Computed values

At the HSE level, the (Ta$_{Hf}$–N$_{i}$) defect complex in monoclinic hafnium dioxide (charge -3, spin 1/2, about C1 symmetry, nucleus: O with 3 Hf at 2.04 to 2.19 Å, part of the defect, 3.21 Å from the atom with the most spin) shows a net p spin on the atom (in its PAW sphere) of 0.020 electrons.
According to HSE, Be on Al's site next to Be on Al's site in wurtzite AlN in P63mc (charge -1, spin 1/2, about Cs symmetry, nucleus: N with 1 Be at 1.77 Å and 2 Al at 1.88 Å, with the most spin) has a net p spin on the atom (in its PAW sphere) of 0.492 electrons.
According to HSE, the (C$_{O}$–Cu$_{i}$) defect complex in α-aluminium oxide in R$\bar{3}$c (charge +1, spin 1, about C1 symmetry, nucleus: O with 4 Al at 1.85 to 2.15 Å and 1 Cu at 1.98 Å, 2.88 Å from the atom with the most spin) has a net p spin on the atom (in its PAW sphere) of 0.059 electrons.
At the HSE level, the (B$_{Mg}$–Sc$_{Mg}$) defect complex in magnesium monoxide (charge -1, spin 1/2, about Cs symmetry, nucleus: O with 5 Mg at 1.98 to 2.06 Å, 3.23 Å from the atom with the most spin) shows a net p spin on the atom (in its PAW sphere) of 0.009 electrons.
According to HSE, Be on Ga's site next to F on O's site in beta-Ga2O3 in C2/m (charge +1, spin 1/2, on the Ga site with 4 O at a mean 1.84 Å and the O site with 3 Ga at a mean 1.91 Å, about C1 symmetry, nucleus: O with 1 Be at 1.74 Å and 2 Ga at 1.93 to 2.13 Å, with the most spin) has a net p spin on the atom (in its PAW sphere) of 0.623 electrons.
According to HSE, the (La$_{Zr}$–N$_{O}$) defect complex in m-zirconium oxide (charge -1, spin 1/2, on the O site with 4 Zr at a mean 2.21 Å, about C1 symmetry, nucleus: O with 3 Zr at 2.05 to 2.13 Å, 2.83 Å from the atom with the most spin) (remark: this charge is never the stable one) has a net p spin on the atom (in its PAW sphere) of 0.010 electrons.
At the HSE level, vanadium (V, which isn't a vacancy) on Hf's site in HfSiO4 in I41/amd (charge -1, spin 1, about Cs symmetry, nucleus: O with 1 Si at 1.59 Å and 1 Hf at 2.00 Å, 2.7 Å from the atom with the most spin) shows a net p spin on the atom (in its PAW sphere) of 0.013 electrons.
At the HSE level, the Pd$_{Ga}$ defect in gallium mononitride (charge -1, spin 1, about Cs symmetry, nucleus: N with 3 Ga at 1.91 Å and 1 Pd at 2.14 Å, 2.14 Å from the atom with the most spin) shows a net p spin on the atom (in its PAW sphere) of 0.134 electrons.